Simulation summary

MACE-MPA-0+D3(BJ) (machine-learned potential) gives beta-AgI (P63mc) an incompressibility of 30 GPa. In the lab, it shows a bulk modulus of 24 GPa (β).

MACE-MPA-0 (machine-learned potential) gives NbCrCSi (Pmm2) an incompressibility of 215 GPa.

GFN1-xTB (tight binding) gives ordered Sn0.125Si0.875 (#25) (lattice fixed to that of GeSi7) an incompressibility of 99 GPa.

rSCAN predicts that fcc Au has an incompressibility of 155 GPa. Experimentally, Au (Fm-3m) has a bulk modulus of 171 GPa.

PBEsol+D3 gives NaOH (#57) an incompressibility of 44 GPa.

PBE gives Li (#229) an incompressibility of 14 GPa. Experimentally, it has a bulk modulus of 12 GPa (298 K).

PET-OMat-S (machine-learned potential) predicts that HfZrNi6 (P-6m2) has an incompressibility of 178 GPa.

Stillinger-Weber (force field) gives ordered CdS0.5Se0.25Te0.25 (#8) an incompressibility of 54 GPa.

PET-OMat-S (machine-learned potential) gives TiTa2NbO8 (#12) an incompressibility of 207 GPa.

PBE predicts that rutile TiO2 (P42/mnm) has an incompressibility of 207 GPa. In experiments on TiO2 (P42/mnm), the bulk modulus is 210 GPa (rutile).

PBE predicts that InGa2NAs2 (#156) has an incompressibility of 65 GPa.

MACE-MPA-0 (machine-learned potential) gives NbTa2Si6 (#21) an incompressibility of 246 GPa.